{"formula": "trigonal GaAl2N3", "sg": "P3m1, trigonal", "case": "temperature: 300", "xc": "Boltzmann equation in PET-MAD (on a structure that the potential relaxed and DFT didn't)", "free path beyond which half of the heat is carried at 300 K by the Boltzmann equation in a learned potential [nm]": 133.6}
{"formula": "hexagonal TaIn5S2", "sg": "P-6m2, hexagonal", "xc": "DFT-PBEsol", "phonon-limited resistivity at 300 K [μΩ cm]": 24.6}
{"formula": "LuOsC", "sg": "P4/mmm", "xc": "r²SCAN+rVV10", "spin polarisation of the current, negative for the minority spin [%]": 0.0, "root-mean-square Fermi velocity [10⁵ m/s]": 8.27, "lowest plasma frequency of any direction [eV]": 4.05, "resistivity times mean free path [10⁻¹⁶ Ω m²]": 10.2, "resistivity times mean free path, along the best axis [10⁻¹⁶ Ω m²]": 4.9, "resistivity times mean free path, along the worst axis [10⁻¹⁶ Ω m²]": 22.5}
{"formula": "Ac2O2Te", "sg": "I4/mmm", "xc": "DFT-r2SCAN", "volume [Å³/atom]": 24.7}
{"formula": "tetragonal ZnBe4Se5", "sg": "I-4m2, tetragonal", "case": "temperature: 300, bands: hse06, carriers: holes, doping: 19", "xc": "AMSET (r²SCAN's bands fitted to HSE06's, with spin-orbit coupling)", "Seebeck coefficient with 10¹⁹ holes per cm³ at 300 K by AMSET [μV/K]": 262}
{"formula": "trigonal KTiO(BO3)", "sg": "P3c1, trigonal", "xc": "DFT-r2SCAN", "density [g/cm³]": 2.94, "cohesive energy [eV/atom]": 6.10}
{"formula": "tetragonal Mn2ThSe4", "sg": "I422, tetragonal", "xc": "DFT-r2SCAN", "density-of-states mass of the electrons [mₑ]": 1.17, "electron mass in the lightest direction [mₑ]": 1.18, "electron mass in the heaviest direction [mₑ]": 1.29, "electrons' distance to the next band at their edge [eV]": 0.72, "density-of-states mass of the holes [mₑ]": 0.72, "hole mass in the lightest direction [mₑ]": 0.55}
{"formula": "huntite-type YAl3(BO3)4", "xc": "DFT-r2SCAN", "energy of formation [eV/atom]": -3.08}